Simulation summary

With r²SCAN, we obtain for Fr2Tl3F5 (C2/m) an energy separation between the two highest valence bands of 0.20 eV.
With r²SCAN, we obtain for CaLaMgAg (P4mm) a D(EF) of 0.72 per eV per atom.
Calculations on Fe3Pd2Pt (#65) with r²SCAN yield a shear modulus G of 79.1 GPa, a modulus of elasticity in tension of 209 GPa, a Poisson ratio of 0.32, a crystal density of 11.6 g/cm³, a bulk modulus of 192 GPa and an A^U of 0.94.
With r2SCAN+rVV10, we obtain for SrSbBr (P21/m) an average volume per atom of 30 A^3/atom.
Calculations on Ca6PdAu5 (Cmmm) with r²SCAN yield a mean Ca Bader volume of 13.7 Å^3, a mean Pd Bader volume of 30.6 Å^3 and a mean Au Bader volume of 32.9 Å^3.
Calculations on SrLa2SbN (#123) with r2SCAN+rVV10 yield a mean Sr Bader volume of 19.2 Å^3, a mean La Bader volume of 24.7 Å^3, a mean Sb Bader volume of 46.9 Å^3 and a mean N Bader volume of 15.8 Å^3.
Calculations on Rb3BaMg2Cl9 (#164) with r2SCAN+rVV10 yield a magnitude of the Mg quadrupole coupling constant of 0.368 MHz and a highest-frequency Mg NQR line of 0.111 MHz.
Calculations on Ba3InIr2O9 (#194) with r²SCAN yield an Ir–O nearest-neighbor distance of 1.97 angstrom, an In–O nearest-neighbor distance of 2.13 angstrom and a Ba–O nearest-neighbor distance of 2.91 angstrom.
Calculations on LaTaRh2Sb2 (#31) with r2SCAN shifted to the HSE06 gap yield an index of refraction for a-polarized light (589 nm) of 4.61, a real part of the refractive index for E ∥ b at 589 nm of 5.00 and a refractive index along the c axis at 589 nm of 4.89.
With r²SCAN, we obtain for BaPt2In9 (P6/mmm) an ε1 at 633 nm of -18 and an Im(ε) at 633 nm of 26.
With r²SCAN, we obtain for SrZrTiIr2 (#119) a magnitude of the Zr quadrupole coupling constant of 42.2 MHz, a highest-frequency Zr NQR line of 12.6 MHz, a zz component of the Ti electric-field-gradient tensor in its principal axis system of 3.63 ×10²¹ V/m², a Ti quadrupolar asymmetry parameter ηQ of 0.00, a magnitude of the Ti quadrupole coupling constant of 21.7 MHz and a highest-frequency Ti NQR line of 4.65 MHz.
With r²SCAN, we obtain for TbTmCF2 (#156) an ab-plane effective electron mass of 0.47 m_0 and a conduction-band effective mass along c of 0.86 m_0.